Computed values

Calculations on Mn2ZnS3 in Immm with PET-OMat-S (machine-learned potential) (remark: not the ground state) yield a lowest optical phonon at the zone centre (negative if imaginary) of 60.67 cm⁻¹.
Calculations on Mo3Al in Immm with SevenNet-l3i5 (machine-learned potential) yield a lowest optical phonon at the zone centre (negative if imaginary) of 92.59 cm⁻¹.
Calculations on K6Cl5Br in P2/m with MACE-MPA-0 (machine-learned potential) yield a lowest optical phonon at the zone centre (negative if imaginary) of 54.32 cm⁻¹.
With PBEsol, we obtain for FePd in P63/mmc a lowest optical phonon at the zone centre (negative if imaginary) of 72.88 cm⁻¹.
Calculations on Ta2NbC3 in P-3m1 with PBEsol yield a lowest optical phonon at the zone centre (negative if imaginary) of 110.8 cm⁻¹.
With PBE, we obtain for Li2TaNbO6 in R-3 a lowest optical phonon at the zone centre (negative if imaginary) of -111.0 cm⁻¹, a mean electronic relative permittivity of 5.879, a long-wavelength refractive index (mean over directions) of 2.425 and a birefringence (extraordinary less ordinary index) of 0.111.
With PET-MAD-S 1.6 (machine-learned potential), we obtain for TiPtGe2 in Pmn21 a lowest optical phonon at the zone centre (negative if imaginary) of 71.05 cm⁻¹.
With PET-OMat-S (machine-learned potential), we obtain for TiPdSi2 in P21/m a lowest optical phonon at the zone centre (negative if imaginary) of 81.89 cm⁻¹.
With PET-OMAD-S (machine-learned potential), we obtain for WSiC2 in R3m a lowest optical phonon at the zone centre (negative if imaginary) of 130.4 cm⁻¹.
Calculations on CdHgZn3S5 in R3m with Stillinger-Weber (force field) yield a lowest optical phonon at the zone centre (negative if imaginary) of 42.45 cm⁻¹.
Calculations on NbW2Si6 in C2/m with PBE yield a lowest optical phonon at the zone centre (negative if imaginary) of 126.3 cm⁻¹.
Calculations on ordered In0.2Al0.8Sb in R3m with PET-OMat-S (machine-learned potential) yield a lowest optical phonon at the zone centre (negative if imaginary) of 29.16 cm⁻¹.
With Stillinger-Weber (force field), we obtain for HgZnSe2 in P63mc a lowest optical phonon at the zone centre (negative if imaginary) of 31.10 cm⁻¹.
With PET-OMat-S+D3(BJ) (machine-learned potential), we obtain for Cd2Zn3S4Se in R3m a lowest optical phonon at the zone centre (negative if imaginary) of 31.16 cm⁻¹.
With EAM (force field), we obtain for Ti3Cu2Al in Pmmn (remark: doubtful: it relaxed to a cell whose proportions differ from the given one's by over 8%) a lowest optical phonon at the zone centre (negative if imaginary) of 69.48 cm⁻¹.
With PET-OMat-S (machine-learned potential), we obtain for ordered InP0.5Sb0.5 in R3m a lowest optical phonon at the zone centre (negative if imaginary) of 37.55 cm⁻¹.
Calculations on ordered AlP0.8As0.2 in R3m with PBE yield a lowest optical phonon at the zone centre (negative if imaginary) of 63.06 cm⁻¹.
With MACE-MPA-0 (machine-learned potential), we obtain for MnFeNi2 in Pmmm (remark: not the ground state) a lowest optical phonon at the zone centre (negative if imaginary) of 140.1 cm⁻¹.
With MACE-MPA-0 (machine-learned potential), we obtain for ordered GaP0.4As0.6 in Imm2 a lowest optical phonon at the zone centre (negative if imaginary) of 65.66 cm⁻¹.
With SevenNet-l3i5 (machine-learned potential), we obtain for NiCuAl3 in P3m1 a lowest optical phonon at the zone centre (negative if imaginary) of 147.8 cm⁻¹.
Calculations on InGa2P2As in Imm2 with PBEsol yield a lowest optical phonon at the zone centre (negative if imaginary) of 61.11 cm⁻¹.
With EAM (force field), we obtain for Fe2Ni3 in R-3m a lowest optical phonon at the zone centre (negative if imaginary) of 112.7 cm⁻¹.
With LDA, we obtain for GeBi2S2Te2 in R3m a lowest optical phonon at the zone centre (negative if imaginary) of 39.45 cm⁻¹.
Calculations on Pb4S2SeTe in C2/m with PBEsol yield a lowest optical phonon at the zone centre (negative if imaginary) of 35.18 cm⁻¹.